Simulation summary

Calculations on cubic Mo3Ta in No. 225 with PBE yield a transverse speed of sound in a polycrystal of 2.998 km/s and an elastic Debye temperature of 393.7 K.
With PBE, we obtain for rhombohedral AlInO6Sc2 in No. 146 an electron effective mass of 0.46 m_e.
With PW91, we obtain for rhombohedral AgBi2NaO6 in No. 146 a formation energy of -0.83 eV/atom.
With PBE, we obtain for the (11-20) trigonal Br2KTl surface in No. 164 (6.8 Å film) an ionization potential of 5.26 eV.
Calculations on the (100) rutile MnO2 surface (6.7 Å film) with PBE (remark: not the ground state) yield a surface energy of 0.89 J/m2.
With r²SCAN+rVV10, we obtain for the (11-20) rhombohedral CrFe2NiTi4 surface in No. 160 (6.3 Å film) (remark: doubtful) a work function of 4.55 eV.
Calculations on the (110) beta-O7Si2Y2 surface in No. 12 (5.4 Å film) with HSE06@PBE yield an electron affinity of 2.07 eV.
With PBEsol, we obtain for the (100) orthorhombic AgAuS surface in No. 63 (6.7 Å film) a mean distance to the nearest neighbour of 2.403 Å, a distance between the film's outermost nuclei of 4.910 Å and a shortest distance between two atoms of 2.334 Å.
With PBE, we obtain for Ag substituting for Ni in NiTi in P21/m (under -1.5% of biaxial strain in the (010) plane, 12.5% Ag) a lattice constant a of 2.883 Å, a lattice constant b of 4.197 Å, a lattice constant c of 4.849 Å, a mean distance from the doped site to its 11 nearest neighbours of 2.721 Å and a change in volume per atom of 2.739 %.
Calculations on a film with its surfaces parallel to the (311) planes of Al (about 11 Å thick, with Ti for the outermost Al) with PBEsol yield a mean distance to the nearest neighbour of 2.709 Å, a height between the outermost atoms of 9.100 Å and a distance from a replaced site to the nearest atom of the rest of the film of 2.665 Å.
With PBE+D3(BJ), we obtain for an ultrathin sheet of orthorhombic S3SeW2 in No. 31 (2 layers) (remark: doubtful) an ionization potential of 5.53 eV.
Calculations on the (10-10) AlN surface (13.5 Å film) with HSE06@PBE yield an ionization potential of 6.58 eV. When AlN (P63mc) is measured, the ionisation energy is 9.5 eV (air-exposed epitaxial film, unchanged after sputter and anneal, synchrotron ARUPS).
With PBE, we obtain for the (100) tetragonal As2Ga5P2Sb surface in No. 119 (8.0 Å film) (remark: doubtful: it includes the strain energy of another functional's geometry) a surface energy of 0.55 J/m2.
With PBEsol, we obtain for a neutral missing oxygen atom (v_O) (next to 1 Sc and 1 Ta) in tetragonal Ba2O6ScTa in No. 123 (30-atom cell) (remark: doubtful: the moment doesn't fit the electron count, so bands are partly filled on this k-mesh) a net spin moment of the cell of 0.543 μB and a largest spin moment on one atom of 0.030 μB.
Calculations on the (100) orthorhombic Br2Sr surface in No. 62 (11.5 Å film) with PET-OMat-S (machine-learned potential) yield a surface energy of 0.09 J/m2.
With PBEsol, we obtain for substitutional scandium on the tantalum site (Sc_Ta) in rhombohedral RuTa in No. 166 (1 in 16) a lattice constant a of 2.969 Å, a lattice constant c of 12.49 Å, a mean distance from the doped site to its 12 nearest neighbours of 2.868 Å and a change in volume per atom of 1.046 %.
Calculations on the (001) orthorhombic CsI3 surface in No. 62 (10.5 Å film) with MS2 yield an electron affinity of 4.00 eV.
Calculations on the (110) cubic Cu4OSe surface in No. 215 (13.2 Å film) with HSE06 yield an ionization potential of 5.87 eV.
With PBEsol, we obtain for P substituting for Sb in Ga2AlAs2Sb in Pmn21 (1 in 4) a lattice constant a of 4.082 Å, a lattice constant b of 12.24 Å, a lattice constant c of 5.745 Å, a mean distance from the doped site to its 4 nearest neighbours of 2.405 Å and a change in volume per atom of -2.910 %.
Calculations on an ultrathin sheet of orthorhombic Al2ClP in No. 31 (2 layers) with PBE+D3(BJ) yield an electron affinity of 5.41 eV.
Calculations on rhombohedral Cu3S3SeTa in No. 160 with rSCAN (remark: doubtful: it includes the strain energy of another functional's geometry) yield an energy of mixing from Cu3TaS4 and Cu3TaSe4 in the P-43m structure of -2.780 meV/atom.
Calculations on triclinic As2Ga5InP4 in No. 1 with PBE+D3 yield a hole mass (harmonic mean over directions) of 0.212 m_e.
Calculations on K substituting for Sr in Sr2TiNbO6 in I4/m (1 in 6) with PBEsol yield a density of states within about 0.4 eV of the Fermi level of 0.181 states/eV per atom.
Calculations on the (101) surface of FeSn2 in I4/mcm (4.1 Å film) with PBEsol (remark: not the ground state) yield a mean distance to the nearest neighbour of 2.529 Å, a distance between the film's outermost nuclei of 2.510 Å and a shortest distance between two atoms of 2.393 Å.
Calculations on the (11-20) hexagonal AlTi surface in No. 187 (4.3 Å film) with r2SCAN (remark: doubtful: it includes the strain energy of another functional's geometry) yield a surface energy of 1.64 J/m2.
Calculations on a sheet of 1T-SnSe2 in P-3m1 (5 layers) with LDA yield a calculated smallest direct gap of 0.709 eV. When bulk SnSe2 (CdI2 type (C6), P-3m1) is measured, the smallest direct gap is 1.62 eV (direct transition, optical absorption).
Calculations on the (010) surface of WSiC2 in Pmn21 (6.6 Å film) with PBEsol yield a surface energy of 3.05 J/m2.
Calculations on substitutional phosphorus on the oxygen site (P_O) in cubic O4Pd3Sr in No. 223 (1 in 16) with PBEsol yield a substitution energy of 2.78 eV.
Calculations on the (100) orthorhombic O4TiV surface in No. 65 (6.4 Å film) with r2SCAN yield an electron affinity of 5.59 eV.
Calculations on the (100) surface of NiFe in C2/m (12.2 Å film) with MEAM (force field) yield a surface energy of 1.94 J/m2.
With PBE, we obtain for a neutral missing tin atom (v_Sn) in trigonal Ge7Sn in No. 156 (under +3% of biaxial strain in the (0001) plane, 32-atom cell) a mean outward shift of the defect site's first shell of neighbours of -0.190 Å and a largest shift of a host atom of 0.293 Å.
Calculations on tetragonal BRe2 in No. 140 with LDA yield a density of states within about 0.2 eV of the Fermi level of 0.426 states/eV per atom.